Computed values

Compound & Space group & Case & Method & Density of electronic states g(E) within roughly 0.4 eV on either side of the Fermi level [states/eV per atom] \\
\hline
Sr2Rh3CuGa4 & #115 & Ga_Rh^0 center (5-fold site), 30-atom cell & PBEsol & 0.524 \\
CaRu2P2 & I4/mmm & - & HSE06 & 0.221 \\
ordered Sn0.5Si0.5C & #160 & Al_Sn center, 1 in 7 & PBEsol+D3(BJ) & 0.120 \\
V3Mn & #223 & - & vdW-DF3-opt2 & 1.127 \\
SrCu3 & #12 & - & PBEsol & 0.449 \\
Ta5Ti3C8 & #160 & Si_C center (site 8 of 8), 12.5% Si & r2SCAN & 0.354 \\
Ti2RhGa3 & P63/mmc & Ge substituting for Ga (11-fold site), 1 in 18 & r²SCAN+SOC & 0.527 \\
AuSn(001) & #62 & 5.6 Å film & HSEsol & 0.435 \\